Calculated properties

Calculations on the surface reaction CH3OH* + Cl* ⟶ CH3O* + HCl* on the Ru(0001) slab with rev-vdW-DF2 (remark: this method missed its lab check; only an estimate, as no saddle converged) yield a transition-state energy relative to the separately adsorbed reactants of 1.42 eV.
With r2SCAN+rVV10//rev-vdW-DF2, we obtain for the reaction Mo(N(CH3)2)* + H* → Mo* + HN(CH3)2* on Mo(110) (remark: the same calculation in rev-vdW-DF2 missed its lab check; the saddle is only one stage's, and another may be higher; DFT didn't follow the whole path) a transition-state energy relative to the separately adsorbed reactants of 1.32 eV.